Q: What does PW6B95-D3(BJ)//ωB97X-D3(BJ) give for gaseous RuO(C2H5)Cp(CO) (remark: the singlet is spin-contaminated, so the true gap may be twice this)?
A: The singlet–triplet splitting E(S) − E(T) is 10.4 kJ/mol.